Simulation summary

compound & method & remark & n-type SBH [eV] & p-type SBH [eV] \\
\hline
Fm-3m Au(100) contact to Ibam Na$_3$AgO$_2$(110) & r2SCAN+rVV10 with HSE06 band edges & this method failed a lab check: a barrier's change between two metals on one substrate & 1.76 & 0.538 \\
Cmcm TiSi$_2$(021) contact to R-3m KDyS$_2$(0001) & r2SCAN+rVV10 with HSE06 band edges & this method failed a lab check: a barrier's change between two metals on one substrate; 4f levels left out & 2.91 & 0.251 \\